Task: estimate the r2SCAN+SOC result for an atomically thin sheet of Sn3TiS7Se.
Answer: ionization energy 6.8 eV